DFT results

At the transition-state theory with Eckart tunneling on PW6B95-D3(BJ)//ωB97X-D3(BJ) level, the vapor-phase conversion of RhCl3 to Rh(N(CH3)2)Cl2 by protonolysis with HN(CH3)2 (byproduct HCl) (remark: the same calculation in ωB97M-V missed its lab check on rates; a ground state's spin is unsure; needs a change of spin, so may be far slower; overstated, as the saddle lies below the reactants; the pair may be trapped as a complex) shows a log10 of the HPL rate coefficient (cm³ molecule⁻¹ s⁻¹) on the singlet PES at 100 °C of -9.7, a log10 of the HPL rate coefficient (cm³ molecule⁻¹ s⁻¹) on the singlet PES at 200 °C of -10.4, a log10 of the HPL rate coefficient (cm³ molecule⁻¹ s⁻¹) on the singlet PES at 300 °C of -11.0 and a log10 of the HPL rate coefficient (cm³ molecule⁻¹ s⁻¹) on the singlet PES at 400 °C of -11.4.

At the r²SCAN-D4/SMD//B3LYP-D4 level, the aqueous cleavage of the In-O bond of In(OH)2(H2O)-OIn(OH)2(H2O) (a cluster model of In2O3) by water (3 further explicit waters, in pure water, hydrolysis) (remark: this method missed its lab check; the change with temperature is unreliable; the metal has fewer neighbors than in many solids, so may react far more easily than its film; the metal may hold too few waters; ωB97M-V's barriers on metals are below measured ones; forms with a further bridge, which can be much lower, were left out) shows a per-bond log10 TST rate (rate in s⁻¹) in water alone at T = 80 °C of 8.5 and a per-bond log10 TST rate (rate in s⁻¹) in water alone at T = 160 °C of 9.2.

At the PBEsol level, a lone cobalt adatom on a pseudomorphic Ru monolayer film on Mo(110) (remark: the same calculation in r2SCAN+rVV10 missed its lab check on metal adatoms; the adatom is partly embedded, or the surface buckles under it; probably depends on the cell's size; the added element's arrangement is assumed) shows an adatom adsorption energy E_ads (gas-phase atom as zero, negative if bound) of -4.924 eV.

At the PBE0-D3(BJ)/SMD//B3LYP-D4 level, Si-O bond breaking by H2O in the water-solvated SiF3-OSi(OH)3 cluster model of SiO2 (6 further explicit waters, in pure water, associative path) (remark: this method missed its lab check; the change with temperature is unreliable) shows a per-bond log10 TST rate (rate in s⁻¹) in water alone at T = 80 °C of 8.2 and a per-bond log10 TST rate (rate in s⁻¹) in water alone at T = 160 °C of 7.4.

According to optB88-vdW//rev-vdW-DF2, the reaction Ir(Cp)* → Ir* + (Cp)* on Ir(100) (remark: the same calculation in rev-vdW-DF2 missed its lab check; DFT didn't follow the whole path) has an E_a from the adsorbed reactant of 1.42 eV.

At the r²SCAN-D4//ωB97X-D3(BJ) level, the gas-phase protolysis SnCl2 + (CH3)2NNH2 → Sn(CH3N(CH3)NH)Cl + HCl shows a molar reaction enthalpy Δ_rH at T = 298 K of 69.4 kJ/mol.

According to r2SCAN, wurtzite GaN with P on 2.08% of the anion sites (stress-free, Ga48PN47 cell) (remark: not checked against measurements) has a clamped static relative permittivity perpendicular to the c axis of 9.77 and a static dielectric tensor component ε_33 at fixed strain of 10.82.

At the r2SCAN level, an O atom (bonded to 3 In and 1 Zn; 3.43 Å from the defect) at an O vacancy with one H 4.6 Å away (charge +1; as H on metal; the missing O was bonded to 1 In and 3 Zn; the metals nearest to the vacant site are Zn at 1.9 Å, Zn at 2.3 Å, In at 2.6 Å, Zn at 2.9 Å and Ga at 3.2 Å) in amorphous InGaZnO4 cooled from the melt at 270 K/ps (remark: such values missed their lab check; a learned potential made the glass; includes a lasting rearrangement of the glass) shows an electric quadrupole coupling constant C_Q of the O-17 nucleus of 3.06 MHz and an asymmetry parameter of the nuclear quadrupole interaction of 0.27.

At the r2SCAN level, an O atom (bonded to 2 In, 1 Ga and 1 Zn; 2.48 Å from the defect) at interstitial H (charge -1; as H on metal; nearest metals Ga at 1.6 Å, Zn at 1.8 Å, In at 2.5 Å, Zn at 2.7 Å and Ga at 3.1 Å) in amorphous In-Ga-Zn-O (In:Ga:Zn = 4:1:1) (remark: not checked against measurements; a learned potential made the glass; usually not the lowest form at this charge; includes a lasting rearrangement of the glass; without the cell's charged background, about 0.2 eV higher per unit of positive charge; with the core hole its sign may differ) shows an O 1s binding energy shift in the initial-state approximation, relative to the O mean in the pristine film of 0.20 eV and a change in the atom's initial-state O 1s binding energy on introducing the defect of -0.10 eV.

At the rev-vdW-DF2//r²SCAN+rVV10 level, the removal of one surface atom as GeBr4(g) on Si0.5Ge0.5(100)-p(2×2) buckled dimers + 8.2 Br/nm² (adsorbed on the bare surface) (1.23 nm² cell) (remark: not checked against measurements; a rebuilt layer, which a real surface needn't reach; an upper bound; one random arrangement of the alloy) shows an energy cost of removal at the easiest site found, with any ligands abstracted from the surface of 4.35 eV.

According to r2SCAN, an O vacancy holding two H (charge +2) in indium gallium oxide (amorphous, 1 In per 5 Ga) (remark: not checked against measurements; a learned potential made the glass; with the core hole its sign may differ; some sites include a lasting rearrangement of the glass) has an initial-state O 1s ΔBE scatter (1σ) among 9 sites, each averaged over O within 4 Å of the defect excluding hydroxyl O, relative to the same atoms without the defect of 0.08 eV.

According to r²SCAN on HSE06 geometries, Cr substituting for Si in 3C-SiC [F-43m] (3C polytype, charge +1, spin 1/2, about D2d symmetry, nucleus: Si with 4 C at 1.88 to 1.90 Å, 3.1 Å from the atom with the most spin, mean of 8 alike) has a Voronoi spin population of the atom of 0.010 electrons.

According to PBE0-D3(BJ) on r²SCAN+rVV10 geometries, the reaction As-As + HF → As-F + H-As of one molecule with one As-As bond in amorphous As2Se3 (at one 2.52 Å bond picked as typical, with the attacked As bonded to 2 Se and 1 As, and the leaving As to 2 Se and 1 As at angles of 93° and 106° to the bond) (remark: a learned potential made the glass) has a computed gamma-point energy gap of the simulation cell before exposure to the molecule of 2.58 eV, a computed cell bandgap at the Γ point with the molecule adjacent, prior to reaction of 2.51 eV and a computed HOMO–LUMO gap of the product cell at Γ of 2.49 eV.

At the ωB97X-D3(BJ) level, the gas-phase adduct of Mo(CH3O)2Cl2 with CH3OH preceding protonolysis to Mo(CH3O)3Cl and HCl (triplet) shows a separation of the hydrogen and chlorine atoms between which the reaction forms a bond of 2.78 Å and a H-Cl MBO (bond formed on reaction) of 0.00.

At the harmonic transition-state theory on optB88-vdW//rev-vdW-DF2 level, the reaction Ti(N(CH3)2)2Cl2* + H* → Ti(N(CH3)2)2Cl* + HCl* on Si/Ti-terminated Ti5Si3(0001) (remark: the same calculation in rev-vdW-DF2 missed its lab check on barriers; the program warned about an electronic state; the path's real top is probably higher; probably too high; only an estimate, as no saddle converged) shows a log₁₀(k_1/s⁻¹), forward step, per site with θ = 1 for each adsorbed reactant, T = 200 °C of -14.8, a log₁₀(k_1/s⁻¹), forward step, per site with θ = 1 for each adsorbed reactant, T = 300 °C of -9.4, a log₁₀(k_1/s⁻¹), forward step, per site with θ = 1 for each adsorbed reactant, T = 400 °C of -5.5 and a log10 of the backward rate constant in site⁻¹ s⁻¹ at 300 °C and unit coverages of 9.5.

At the HSE06+D3(BJ) level, interstitial O near the interface of amorphous HfO2 on monolayer MoS2 (0.1 Å into the monolayer MoS2 from interface 2, bonded to 3 Hf at charge +2, bonded to 3 Hf at charge -2) (remark: one site in one model; the defect moves or rebonds away from this site; this method missed its lab check) shows an isotropic O-17 hyperfine coupling constant of the atom with the largest spin density, charge state +1 of -72.7 MHz.